Q: What does PBEsol give for interstitial H at the (110) twin boundary in monoclinic HfO2 (charge -1, one solute atom per 1.15 nm²) (remark: not checked against measurements; no finite-size charge correction)?
A: The E_seg at the most stable site, relative to a bulk HfO2 interstitial site (negative = bound) is -0.43 eV.